Simulation summary

DFT (r2SCAN) predicts that CaZn2 (No. 141) has a cell volume per atom of 22.1 Å^3/atom.
hybrid DFT (HSE06) gives SrTeO3 (R3m) a calculated E_g^dir of 2.31 eV.
DFT (r2SCAN) gives Sr2LaTa3O11 (Immm) a mass density of 7.04 g/cm3, an E_compound − E_competing phases of 23 meV/atom and a cohesive energy E_c of 7.06 eV per atom.
hybrid DFT (HSE06) gives Cs2Zn3S4 (No. 68) a total magnetic moment per atom of 0.00 μB per atom.
r2SCAN+rVV10 predicts that GaOCl (Pmmn) has a mass density of 4.23 g/cm3, an E_compound − E_competing phases of 2 meV/atom and a cohesive energy E_c of 4.19 eV per atom.
DFT-PBE predicts that Sc2Fe4Co7 (R-3m) has a total magnetic moment per atom of 1.49 μB per atom.
HSEsol predicts that Rb2Al2Se3S (C2/c) has a calculated E_g^dir of 3.86 eV and a mass density of 3.61 g/cm3.
DFT-PBE gives Al2Si4O11 (C2/m) an E_f of -2.82 eV per atom.
DFT (r2SCAN) predicts that Li3Sc2As3 (No. 166) has a mass density of 4.09 g/cm3, an E_compound − E_competing phases of 34 meV/atom, a cohesive energy E_c of 3.85 eV per atom and a DOS at the Fermi level of 0.06 per eV per atom.
r2SCAN+rVV10 predicts that Cs4BaCl6 (R-3c) has a cell volume per atom of 38.5 Å^3/atom.
r2SCAN+U gives Sr4MnO5 (No. 160) a mass density of 4.85 g/cm3 and an E_compound − E_competing phases of 71 meV/atom.
hybrid DFT (HSE06) gives ThCN (C2/m) a calculated band gap of 2.46 eV.
DFT (r2SCAN) gives MnCoGe (Ima2) a mass density of 7.97 g/cm3, an E_compound − E_competing phases of -9 meV/atom, a cohesive energy E_c of 4.19 eV per atom and a DOS at the Fermi level of 0.29 per eV per atom.
r2SCAN+rVV10 predicts that K2Tl2Al3F13 (No. 11) has a total magnetic moment per atom of 0.00 μB per atom.
r2SCAN+rVV10 gives Cs2NaGaP2 (No. 72) a compression modulus of 24 GPa.
r2SCAN+U predicts that BaFe4O7 (No. 149) has a total magnetic moment per atom of 0.00 μB per atom.
r2SCAN+D3 predicts that SiH4 (P21/c) has a mass density of 0.86 g/cm3 and an E_compound − E_competing phases of 2 meV/atom.
r2SCAN+U gives NiVF4 (No. 119) a mass density of 3.97 g/cm3 and an E_compound − E_competing phases of 134 meV/atom.
DFT (r2SCAN) predicts that CaRh2PdB2 (No. 65) has a total magnetic moment per atom of 0.00 μB per atom.
r2SCAN+U predicts that Ra6Ni2O9 (No. 87) has a cell volume per atom of 19.3 Å^3/atom.
hybrid DFT (HSE06) gives CsYHgTe3 (No. 63) a calculated E_g^dir of 1.74 eV.
DFT-PBE predicts that Cs9GdTe6 (No. 82) has a mass density of 3.76 g/cm3, an E_compound − E_competing phases of 52 meV/atom and a cohesive energy E_c of 2.62 eV per atom.
r2SCAN+U gives Li3V5O8 (No. 1) a mass density of 4.64 g/cm3 and an E_compound − E_competing phases of -3 meV/atom.
r2SCAN+U predicts that pyrochlore Tm2Mn2O7 has a mass density of 7.88 g/cm3 and an E_compound − E_competing phases of -59 meV/atom.